Crystal; Theory; Remark; dTS(Mo-N), breaking bond [Å]; Magnitude of the imaginary frequency at the transition state in the rigid-slab approximation [cm⁻¹]; Bader charge on the adsorbate in the transition state (net) [e]; Change in forward activation energy on including zero-point energy [eV]
reaction MoCpN* → Mo(Cp)* + N* on Mo(111); rev-vdW-DF2; -; 2.82; 216; -1.07; -0.03
reaction Mo((CH3)3CN)2(N(CH3)2)* → Mo((CH3)3CN)2* + N(CH3)2* on Mo/N-terminated β-Mo2N(001); rev-vdW-DF2; the program warned about an electronic state; 3.39; 94; -1.29; -0.07